formula, symmetry, system, functional, remark, result
reaction Al(iPr-amd)I* → Al(iPr-amd)* + I* on Al/Cu-terminated θ-CuAl2(101), -, "iPr-amd: N,N'-diisopropylacetamidinate", r2SCAN+rVV10//rev-vdW-DF2, the same calculation in rev-vdW-DF2 missed its lab check; the top lies below the separated reactants or products, activation energy from the adsorbed reactant 0.05 eV
AlI2–F bond-breaking step AlFI2* → AlI2* + F* on Al-terminated D023-ZrAl3(110), -, -, r2SCAN+rVV10//rev-vdW-DF2, the same calculation in rev-vdW-DF2 missed its lab check, activation energy from the adsorbed reactant 0.54 eV; apparent activation energy relative to the gas-phase reactant -2.24 eV
the reaction Hf(NH3)CpCl3* → Hf(NH2)CpCl3* + H* on Hf/N-terminated HfN(100), -, -, rev-vdW-DF2, "the barrier may be far too high, as the path may not begin at the reactant's lowest pose", "N-H separation at the saddle point for the dissociating bond 1.30 Å; rigid-slab imaginary frequency at the first-order saddle point, given as a positive number 1241 1/cm; Q_ads^TS (Bader, net) -0.66 e; ΔZPE‡ (forward) -0.03 eV"
4H-SiC(000-1) with a single hydrogen atom chemisorbed on each first-layer C atom, -, "etch step (*Si)3CH + CF3(g) → (*Si)3C• + CHF3(g) (CF3• taking H), 0.98 nm² cell", HSE06-D3(BJ)//r2SCAN+rVV10, not checked against measurements; on the hexagonally stacked one of this polytype's two terraces, energy change on adsorption of the intact reactant (negative if bound) -0.17 eV; E(separated products) − E(separated reactants) -0.24 eV; energy change on forming the adsorbed products from the separated reactants -0.54 eV; energy required to desorb the volatile reaction product 0.30 eV
"La2O3 (0001) (hexagonal, hydroxylated, 10.0 OH/nm²)", -, "reaction O-H* + O-AlMeCl* → (O)2AlCl* + CH4 (later ligand exchange; following O-H* + AlMe2Cl → O-AlMeCl* + CH4; the grafted Al is bonded to one O and one OH of the surface), 1.20 nm² cell", rev-vdW-DF2//r2SCAN+rVV10, not checked against measurements; includes a rearrangement after desorption, energy needed to release the adsorbed product into the gas phase -0.46 eV
the reaction Rh(Me-amd)(CO)* → Rh(Me-amd)* + CO* on Si-terminated MnP-type RhSi(011) (axes b < a < c) precovered with 15.2 Si per nm², -, "1.58 nm² cell, Me-amd: N,N'-dimethylacetamidinate", harmonic transition-state theory on rev-vdW-DF2, "this method missed its lab check on clean surfaces' barriers; the surface itself rearranges; an adsorbed state may be short-lived; the barrier may be far too high, as the path may not begin at the reactant's lowest pose", base-10 logarithm of the forward reaction rate constant in s⁻¹ at 200 °C 3.3; base-10 logarithm of the forward reaction rate constant in s⁻¹ at 300 °C 5.0; base-10 logarithm of the forward reaction rate constant in s⁻¹ at 400 °C 6.2
ionization of [Pd(C2H8N2)(H2O)2]²⁺ in water to H⁺ and the conjugate base [Pd(C2H8N2)(OH)(H2O)]⁺, -, "ligand, in any protonation state: ethylenediamine", PBE0-D3(BJ)/SMD//B3LYP-D4 with no outer waters and a literature proton hydration energy, the same calculation in ωB97M-V/SMD missed its lab check; the method's mean absolute error on like measurements is 4.1 log units, acid dissociation exponent at 25 °C 5.3
cubic yttrium(III) oxide, -, "N–N defect pair (N_O–N_O), charge +1, spin 1/2, about C2 symmetry, nucleus: O with 4 Y at 2.23 to 2.35 Å, 3.52 Å from the atom with the most spin, mean of 2 alike", r2SCAN on HSE06 geometries, -, C_Q(¹⁷O) 0.84 MHz; spin density integrated over the atom's Voronoi cell 0.002 electrons
α-cristobalite SiO2(101) with 4.9 single silanols per nm², -, "band of the symmetric Si-O stretch of O bonded to two Si (mixed with the motion of the slab's own bonds; one mode per cell) at the reacting site after the step O-H* + SiPh(OMe)3 → O-SiPh(OMe)2* + MeOH, 1.6 nm² cell", PBEsol, "not checked against measurements; another conformer than in r2SCAN+rVV10; the product may have lower forms; less sure, as it couples to atoms that were held; rough, from few k-points", "absolute IR intensity A per cell (E ∥ surface, both directions summed) 92 km/mol"
3R-MoS2, R3m, "Ce on Mo's site, in the growth that favours it most, with chemical potentials relative to the elements of -6.04 eV for Ce and -2.77 eV for Mo", r2SCAN+rVV10 with HSE06 band edges, a lower state may be missing; the defect may not keep this charge in a larger cell; not checked against measurements, formation energy E_f of the defect with charge +1 for a Fermi level at the top of the valence band 4.99 eV
2H-aluminum nitride, -, "N–Hf defect pair (N_i–Hf_Al), charge +1, spin 1/2, about C1 symmetry, nucleus: Al with 4 N at 1.86 to 1.93 Å, 2.35 Å from the atom with the most spin", HSE06, -, ²⁷Al quadrupolar coupling constant 12.7 MHz; asymmetry parameter η 0.34; spin density integrated over the atom's Voronoi cell 0.019 electrons; site-projected net spin of s character (PAW sphere) 0.002 electrons; local p-channel spin population (PAW-sphere projection) 0.005 electrons; d-projected spin magnetization within the atom's PAW sphere 0.010 electrons
(001)-oriented polar orthorhombic Hf0.5Zr0.5O2 (space group Pca2_1) between short-circuited titanium-terminated TiN(111) electrodes, -, "8 cation planes thick, ordered alloy, rock-salt TiN strained to fit the film, abrupt single-domain model, polarization counted from cubic fluorite, with W in place of all the outermost cations and 1 O added for each outermost cation at its top interface, polarized away from the top interface", PBEsol on r2SCAN+rVV10 geometries, not checked against measurements; the film became distorted at an interface, E_z in the film (+z along the out-of-plane polarization) -9.4 MV/cm
bare (110)-oriented molybdenum surface, -, "C atom (bonded to 3 H and C; C-C 1.51 Å) of intact adsorbed Ru(EtCp)2, coverage 0.89 per nm²", PBEsol ΔSCF on r2SCAN+rVV10 geometries, "not checked against measurements; partly dissociated, with a bond stretched by over 18%", "core-level C 1s binding-energy shift (relative to C bonded to 3 H and C in gaseous Ru(EtCp)2, after adding the adsorbate-free surface's work function) -0.77 eV"
SiH4* → SiH3* + H* on Ru(0001) with 3.1 Me-amd per nm², -, "1.59 nm² cell, Me-amd: N,N'-dimethylacetamidinate", rev-vdW-DF2, this method missed its lab check on clean surfaces' barriers; an adsorbed state may be short-lived; it may split as it lands, activation energy from the adsorbed reactant 0.00 eV
aqueous [Ta(C6H5O)(OH)5]⁻, -, "octahedral, singlet, ligand bound by 1 phenolic O; ligand, in any protonation state: phenolate", ωB97M-V/SMD//B3LYP-D4 with no outer waters, -, partial charge on Ta from IAO population analysis 1.97 e; intrinsic atomic orbital charge on the phenolate ligand -0.52 e; mean IAO fragment charge per hydroxido ligand -0.49 e; q_IAO(most positive H) 0.401 e
non-crystalline In–Ga–Zn oxide with [In]:[Ga]:[Zn] = 1:1:2, -, "O atom (bonded to 1 In, 1 Ga and 2 Zn; 2.84 Å from the defect) at an O vacancy with one H 2.1 Å away (charge -1; as H on metal; the missing O was bonded to 2 Ga and 1 Zn; the metals nearest to the vacant site are Ga at 1.4 Å, Ga at 1.4 Å, Zn at 2.1 Å, In at 3.1 Å and Zn at 3.1 Å)", r²SCAN, "such values missed their lab check; a learned potential made the glass; metals trap two of the electrons, and in HSE06 such forms are almost never as stable as charge +1", C_Q(¹⁷O) -3.08 MHz; electric field gradient asymmetry parameter 0.79